Calculated properties

r2SCAN+rVV10 run on gaseous aniline, N atom (bonded to 2 H and C), single molecule in vacuum finished: bond length N-H = 1.01 Å, bond length N-C = 1.39 Å
GGA-PBEsol run on Rh2Si in Pnma (remark: not checked against measurements) finished: Schottky defect formation energy per formula unit (defects far apart) = 4.77 eV, antisite pair formation energy (defects far apart) = 4.15 eV, Rh Frenkel pair formation energy (defects far apart) = 5.85 eV, Si Frenkel pair formation energy (defects far apart) = 5.74 eV
HSE run on H interstitial at SiO2/4H-SiC interfaces on the two polar faces, 4.7 Å into the 4H-SiC from interface 2, the C face, (000-1), of 4H-SiC against SiO2, bonded to 1 C + 1 Si at charge +1, bonded to 3 Si at charge -1 (remark: one site in one model; a metastable level; this method missed its lab check; includes rebonding) finished: vertical level above valence band of 4H-SiC (charge 0 to +1) = -0.15 eV, relaxation energy after the vertical transition (charge 0 to +1) = 2.51 eV, mass-weighted displacement ΔQ between the charge states (+1/0) = 3.0 amu^½ Å
RPBE//r2SCAN+rVV10 run on initially clean, siloxane-terminated α-quartz SiO2(0001) with 4.9 O/nm² replaced by F (2 F per O), 1.44 nm² slab cell (remark: a rebuilt layer, which a real surface needn't reach) finished: shift of the vacuum level from the unmodified surface (against the potential deep in the slab) = 0.57 eV
r2SCAN+rVV10 run on β-Si3N4(10-10) with 3.0 HCl/nm² adsorbed on the bare surface, 1.32 nm² slab cell (remark: a rebuilt layer, which a real surface needn't reach) finished: number of broken back bonds in the cell = 3
r2SCAN+rVV10 run on Si0.5Ge0.5(100)-2×1 with one H per dimer atom, post-adsorption of 4.9 HCl/nm², 1.23 nm² slab cell (remark: a rebuilt layer, which a real surface needn't reach; one random arrangement of the alloy) finished: mean Bader charge (added Cl bonded to 1 Si) = -0.77 e, mean Cl-Si bond length (added Cl bonded to 1 Si) = 2.052 Å
RPBE run on AlCu in C2/m, Ru dopant on a Cu site, copper site, Wyckoff 2a, monoclinic angle β = 125° (remark: not checked against measurements) finished: formation energy relative to that of Ru's most stable site (extreme Cu-rich limit, where a native defect costs no energy) = 0.41 eV, formation energy relative to that of Ru's most stable site (extreme Al-rich limit, where a native defect costs no energy) = 0.41 eV, formation energy relative to that of Ru's most stable site (chemical potentials midway between their two extremes) = 0.41 eV
RPBE//rev-vdW-DF2 run on the reaction Ti(CH3)2Cp2* → Ti(CH2)(CH3)Cp2* + H* on Al-terminated Al3Ti(110) (remark: it probably has a faster way to split; the reactant is unbound in this method, so this means little) finished: activation barrier from the adsorbed reactant = 1.49 eV
PW6B95-D3(BJ)//ωB97X-D3(BJ) run on gas-phase formation of MoHCl3 and SiH3SiH2Cl from MoCl4 and Si2H6 via ligand exchange (remark: not checked against measurements) finished: reaction enthalpy at 298 K = 24.5 kJ/mol
r2SCAN with semicore states run on InGaZnO4 (amorphous, low density, 5.53 g/cm³), O atom (bonded to 3 In at 2.06 to 2.20 Å), pristine, quenched model 1 (remark: such values missed their lab check; a learned potential made the glass) finished: quadrupole coupling C_Q of ¹⁷O = -3.29 MHz
optB88-vdW//r2SCAN+rVV10 run on bare C54-TiSi2(001) slab, tricarbonyl(trimethylenemethane)ruthenium adsorbed on a full inhibitor layer of acetylacetone (enol) (bound by Hacac → C5H7O2* + H*; 2.6 per nm²), in-plane cell area 1.57 nm² (remark: not checked against measurements; the slab has a lower form) finished: molecular adsorption energy (negative if bound) = -0.64 eV
LDA on r2SCAN+rVV10 geometries run on unsupported (010) nanosheet comprising 6 cationic layers of orthorhombic Pca21-HfO2, c as the polar axis, biaxial strain of -3%, no adsorbates (remark: not checked against measurements) finished: surface energy (mean of both faces, relative to the equally strained crystal) = 2.34 J/m2, energy relative to the bulk monoclinic (P21/c) phase without strain = 691.2 meV per cation, energy of the equally strained crystal that it was cut from relative to the bulk monoclinic (P21/c) phase without strain = 88.7 meV per cation, magnitude of the difference between its faces' vacuum levels = 0.00 eV
HSE run on diamond cubic Si in Fd-3m, Sn on Si's site next to a vacancy of Si, in its lowest form at each charge finished: relaxation volume (charge +1, Fermi level at the valence band top) = -10.1 Å³, relaxation volume (charge +1, Fermi level at the conduction band bottom) = -13.0 Å³, slope of the formation energy with tensile biaxial strain in the (001) plane (charge +1, Fermi level at the valence band top, minimum over orientations) = 57 meV/%, slope of the formation energy with tensile biaxial strain in the (001) plane (charge +1, Fermi level at the valence band top, maximum over orientations) = 88 meV/%, slope of the formation energy with tensile strain under uniaxial stress along [110] (charge +1, Fermi level at the valence band top, minimum over orientations) = -47 meV/%, slope of the formation energy with tensile strain under uniaxial stress along [110] (charge +1, Fermi level at the valence band top, maximum over orientations) = 101 meV/%
RPBE ΔSCF on r2SCAN+rVV10 geometries run on Ru(0001), with a quarter layer of O in hcp hollows (2×2), C atom (in C9H9O3Ru; bonded to 2 H and C, and to Ru of the surface) of the adsorbed product of the step Ru(dmbd)(CO)3 → C9H9O3Ru* + H* (Ru(dmbd)(CO)3 dissociates at a C-H bond of one of the diene's methyls; dmbd = 2,3-dimethylbutadiene), coverage 0.99 per nm² (remark: not checked against measurements; the product may have lower forms) finished: core-level C 1s binding-energy shift (relative to C bonded to 2 H, C and Ru in gaseous Ru(dmbd)(CO)3, after adding the adsorbate-free surface's work function) = -1.56 eV
rev-vdW-DF2 run on surface reaction cyclo[C(CHC)CHCHCHCH](ads) → cyclo[C(CC)CHCHCHCH](ads) + H(ads) on Mo(110) finished: C-H distance in the transition state (breaking bond) = 1.52 Å, magnitude of the transition state's imaginary frequency (rigid slab) = 1045 cm-1, net Bader charge on the adsorbate in the transition state = -1.92 e, zero-point correction to the forward barrier = -0.14 eV
r²SCAN run on amorphous indium gallium zinc oxide with an atomic ratio of In:Ga:Zn = 5:1:6, In atom (bonded to 5 O; 3.34 Å from the defect) at an O vacancy holding two H (charge +2; as one H on metal and a hydroxyl; the missing O was bonded to 3 In; nearest metals In at 2.0 Å, In at 2.3 Å, In at 2.6 Å, In at 2.9 Å and In at 3.3 Å) (remark: not checked against measurements; a learned potential made the glass; without the cell's charged background, about 0.2 eV higher per unit of positive charge; with the core hole its sign may differ) finished: initial-state In 1s binding-energy shift (relative to its element's mean in the defect-free film) = 0.12 eV, initial-state In 1s binding-energy shift (relative to the same atom without the defect) = 0.02 eV
LAK + Boltzmann transport with a constant relaxation time run on Ru3ScC in Pm-3m, r²SCAN geometry (remark: the same calculation in r2SCAN missed its lab check on Hall coefficients for a constant mean free path) finished: ordinary weak-field Hall coefficient at 295 K (negative if electron-like) = 2.09 ×10⁻¹⁰ m³/C
B3LYP-D4/C-PCM with no outer waters run on [Fe(C4H4O5)(H2O)4]⁺ in aqueous solution, octahedral, sextet, ligand bound by 1 alcohol O and 1 carboxyl O, protonated at carboxyl O; ligand, in any protonation state: L-malate finished: highest harmonic wavenumber = 3817 cm-1
GGA-PBEsol run on coherent rutile TiO2/ZrO2 multilayer with periodic (100) stacking, period of 3 + 1 cation planes, relaxed to zero stress, P2, referred to the parent rutile axes (remark: not checked against measurements; undoped rutile TiO2 comes out much too soft) finished: mean polar displacement of Ti along a = 0.000 Å, mean polar displacement of Ti along b = 0.000 Å, mean polar displacement of Ti along c = 0.159 Å
r2SCAN-D4//ωB97X-D3(BJ) run on gas-phase dissociative ionization e⁻ + Ta(iPr)Cl4 → Ta(iPr)Cl3⁺ (rearranged) + Cl + 2 e⁻ (remark: not checked against measurements) finished: thermochemical threshold energy at 0 K = 10.39 eV
PBE0-D3(BJ) on r2SCAN+rVV10 geometries run on porous low-k organosilicate glass (SiCOH) with two methyl groups per three Si atoms (simulated as Si27C18O45H54), reaction Si-CH3 + NH3 → Si-NH2 + CH4 of one molecule with one Si-CH3 bond, 3-bond average, typical sites (remark: the same calculation in r2SCAN+rVV10 missed its lab check on reaction energies; the glass is a bond-switching model) finished: reaction energy (from the free gas and the empty glass, with the by-product removed to the gas, negative if favourable) = -0.61 eV
PBEsol (partly with r2SCAN force constants) + T-matrix and Boltzmann transport run on zinc-blende AlAs in F-43m, V on Al's site, neutral, 2 unpaired electrons, 1e20 defects/cm³ (remark: the same calculation in r2SCAN missed its lab check; leaves out scattering by the defect's spin or reorientation) finished: mean phonon-defect scattering rate from the mass change alone (0.5 THz) = 0.0021 ns⁻¹, mean phonon-defect scattering rate from the mass change alone (1 THz) = 0.041 ns⁻¹, mean phonon-defect scattering rate from the mass change alone (1.5 THz) = 0.31 ns⁻¹, mean phonon-defect scattering rate from the mass change alone (2 THz) = 2.4 ns⁻¹, mean phonon-defect scattering rate from the mass change alone (3 THz) = 7.0 ns⁻¹, mean phonon-defect scattering rate from the mass change alone (4 THz) = 5.4 ns⁻¹
r2SCAN with semicore states run on amorphous indium gallium zinc oxide with an atomic ratio of In:Ga:Zn = 1:1:2, O atom (bonded to 1 In, 1 Ga and 2 Zn at 1.86 to 2.21 Å), pristine, quenched model 6 (remark: such values missed their lab check; a learned potential made the glass) finished: quadrupole coupling C_Q of ¹⁷O = 3.47 MHz
r2SCAN+rVV10 on rev-vdW-DF2 geometries run on unmodified tungsten (110), ordered monolayer of the alcohol C8H18O (R-OH → RO* + ½ H2, R = octyl), 4.04 molecules/nm², 2 per cell (remark: not checked against measurements) finished: reaction energy per molecule (from the uncoated surface and the gas, negative if favourable) = -2.26 eV, work function of the uncoated surface = 5.01 eV